MACE-MPA-0 (machine-learned potential) predicts that Br1 Cl3 Cs4 (#139) has a lowest optical phonon frequency at Γ (imaginary shown as negative) of 31.02 cm⁻¹.
r2SCAN meta-GGA predicts that the Ga<sub>Al</sub> defect in Al2 La6 N1 O1 (#225) (substitution level 1/8) has a cell length a of 10.13 angstrom, an average distance from the dopant site to its 12 nearest neighbors of 3.575 angstrom and a relative change in mean atomic volume of -0.211 %.
PET-MAD-S 1.6 (machine-learned potential) gives Ba1 Ca2 Sr1 Te8 (#89) a modulus of rigidity (Hill average) of 20.28 GPa, a VRH-averaged elastic modulus E of 50.96 GPa, a highest zone-center phonon frequency of the computed cell of 185.2 cm⁻¹, an alloy formation enthalpy from the P4/nbm parent compounds BaCaTe<sub>4</sub> and SrCaTe<sub>4</sub> of 3.046 meV per atom, a ν (Hill average) of 0.256 and a polycrystalline longitudinal elastic wave velocity v<sub>l</sub> of 3.399 km s⁻¹.
HSE12 predicts that Mg6 Se5 Te1 (#12) has a theoretical band gap of 2.46 eV.
r2SCAN+SOC predicts that a (001)-oriented surface of Sc8 Ta1 (#139) (film thickness 9.0 Å) has a density of electronic states g(E) within roughly 0.2 eV on either side of the Fermi level of 1.487 states/eV per atom.
DFT-LDA gives a (010)-oriented surface of As1 In3 N1 Sb1 (#8) (film thickness 4.1 Å) a valence band maximum below the vacuum level of 5.21 eV.
QSGW predicts that Hf1 O8 Sn1 Zr2 (#111) has a theoretical band gap of 6.45 eV.
DFT (PBEsol) gives a (11-20)-oriented surface of Ba1 Bi1 O6 Rh1 (#149) (film thickness 5.4 Å) an electron affinity of 5.63 eV.
HSE06 hybrid DFT gives Al1 Ga1 In2 Mg2 O8 (#8) a crystal density of 5.321 g cm⁻³, an average distance from each atom to its closest neighbor of 1.940 angstrom, a cell length a of 10.36 angstrom, a lattice parameter b of 6.105 angstrom, a unit-cell edge length c of 6.030 angstrom and a cell angle beta (conventional cell) of 124.6 degrees.
HSE12s predicts that a film with its surfaces parallel to the (11-20) planes of In4 P3 Sb1 (around 11 Å thick, {110} surface in the parent cubic setting) has a theoretical direct band gap of 1.381 eV.
r2SCAN meta-GGA predicts that the Bi<sub>Sb</sub> defect in Au1 Hf3 Sb2 Zr3 (#157) (substitution level 1/6) has a density of electronic states g(E) within roughly 0.4 eV on either side of the Fermi level of 0.574 states/eV per atom.
rVV10 predicts that the Va<sub>Se</sub><sup>0</sup> defect (site 3 of 4) in Nb2 Re1 Se8 W1 (#25) (24-site supercell, all Δμ = 0 relative to the elemental phases) has a ΔE<sub>f</sub> of 2.78 eV.
HSE06 hybrid DFT gives a (100)-oriented surface of Bi1 In1 Mg2 (#59) (film thickness 10.6 Å) (remark: doubtful: the cells may differ in a second way, such as a distortion that only some of them made, so their differences needn't come from the stated change) a work function φ of 3.65 eV.
r2SCAN meta-GGA predicts that the (010) surface of MnAl2 (Fddd) (5.9 Å film) has a magnetization M of 1.00 Bohr magnetons per atom.
PBEsol+D3(BJ) gives the Hg<sub>Al</sub> defect (next to 1 As and 3 P) in Al3 As3 In2 P2 (#8) (substitution level 1/15) a theoretical widest band gap in the vicinity of the Fermi level of 1.075 eV and a theoretical HOMO-LUMO gap of 0.000 eV.
r2SCAN meta-GGA gives the Ca<sub>Ga</sub><sup>0</sup> defect in Ca1 Ga4 V2 (#139) (supercell size: 28 atoms) a density of electronic states g(E) within roughly 0.4 eV on either side of the Fermi level of 0.693 states/eV per atom.